formula	space group	method	result
Ce3BeCrS7	#173	DFT-r2SCAN	Ce atomic magnetic moment μ(Ce) 0.97 μB
Ca4RhP	#123	DFT-r2SCAN	P atomic magnetic moment μ(P) 0.03 μB
CrFePt2	#119	DFT-r2SCAN	Cr atomic magnetic moment μ(Cr) -3.14 μB; Fe atomic magnetic moment μ(Fe) 3.32 μB
CuMoTeO6	#18	r2SCAN+U+rVV10	Cu atomic magnetic moment μ(Cu) 0.74 μB
KNp2Cl8	#2	r2SCAN+rVV10	Np atomic magnetic moment μ(Np) 3.31 μB
SrScSn	P4/nmm	DFT-r2SCAN	Sr atomic magnetic moment μ(Sr) 0.07 μB; Sc atomic magnetic moment μ(Sc) 0.51 μB; Sn atomic magnetic moment μ(Sn) -0.05 μB
NbMoCo6	#187	DFT-r2SCAN	Nb atomic magnetic moment μ(Nb) -0.29 μB; Mo atomic magnetic moment μ(Mo) -0.36 μB
Tl2CuPa2S6	C2/m	r2SCAN+rVV10	Pa atomic magnetic moment μ(Pa) 0.44 μB
Tl3NpBr7	#8	r2SCAN+rVV10	Np atomic magnetic moment μ(Np) 2.98 μB
K2Ac2NpS6	#12	r2SCAN+rVV10	Np atomic magnetic moment μ(Np) 2.94 μB
Fe6AlSi	P4/mmm	DFT-r2SCAN	Al atomic magnetic moment μ(Al) -0.12 μB; Si atomic magnetic moment μ(Si) -0.09 μB
TlEu(SO4)2	#13	DFT-r2SCAN	Eu atomic magnetic moment μ(Eu) 6.00 μB